Computed values

rev-vdW-DF2 run on ordered NbW₀.₅Mo₀.₅ in No. 123, neutral point defect Nb_W, 32-atom cell finished: density of states within about 0.4 eV of the Fermi level = 0.677 states/eV per atom
HSE06 hybrid DFT run on anti-ThCr2Si2-type La₂BiO₂, point defect Sc_Bi, 1 in 5 finished: density of states within about 0.4 eV of the Fermi level = 0.147 states/eV per atom
r2SCAN meta-GGA run on Mg₇In in No. 12, neutral point defect V_In, 32-atom cell finished: density of states within about 0.4 eV of the Fermi level = 0.404 states/eV per atom
DFT (PBEsol) run on AuInBi in No. 12, point defect Sn_Bi, 1 in 8 finished: density of states within about 0.4 eV of the Fermi level = 0.390 states/eV per atom
HSE06 hybrid DFT run on ZrTaNi2Ge4 in P4mm (remark: doubtful: a missing or small moment may come from starting with too little spin, or none) finished: density of states within about 0.4 eV of the Fermi level = 0.490 states/eV per atom
r2SCAN-L run on Y₃ScO in No. 221, neutral point defect Scᵢ, 35-atom cell finished: density of states within about 0.4 eV of the Fermi level = 1.125 states/eV per atom
DFT (PBEsol) run on Hf3ZrN4 in P-6m2, neutral Hf vacancy (site 2 of 2), 32-atom cell finished: density of states within about 0.4 eV of the Fermi level = 0.256 states/eV per atom
SG4 run on Nb₅Se₄ in No. 87 finished: density of states within about 0.4 eV of the Fermi level = 0.560 states/eV per atom
rev-vdW-DF2 run on Np₄O₄I₃Br in No. 107 (remark: doubtful) finished: density of states within about 0.4 eV of the Fermi level = 1.793 states/eV per atom, spin polarisation near the Fermi level = 99.90 %
r2SCAN+SOC run on Sr₂Au₄InSn₃ in No. 115, point defect Mg_In, 1 in 4 finished: density of states within about 0.4 eV of the Fermi level = 0.371 states/eV per atom
rev-vdW-DF2 run on Hf₂Ti₅N₇ in No. 166 finished: density of states within about 0.4 eV of the Fermi level = 0.401 states/eV per atom
DFT-LDA run on CoAg₂CuSn₄ in No. 10, neutral point defect Co_Ag (next to 2 Co and 6 Sn), 32-atom cell finished: density of states within about 0.4 eV of the Fermi level = 0.578 states/eV per atom
HSE06 hybrid DFT run on ScCo₂NiC in No. 123 finished: density of states within about 0.4 eV of the Fermi level = 0.290 states/eV per atom
DFT-LDA run on BaZnSi in P63/mmc, Ga substituting for Si, 12.5% Ga finished: density of states within about 0.4 eV of the Fermi level = 0.518 states/eV per atom
AM05 run on TaW₂CrN₄ in No. 1, neutral point defect V_W (site 1 of 2), 32-atom cell finished: density of states within about 0.4 eV of the Fermi level = 0.426 states/eV per atom, spin polarisation near the Fermi level = 6.44 %, net spin moment of the cell = 0.621 μB, largest spin moment on one atom = 1.672 μB
BEEF-vdW run on Y₂Pd₄Ga₃Ge in No. 115 finished: density of states within about 0.4 eV of the Fermi level = 0.518 states/eV per atom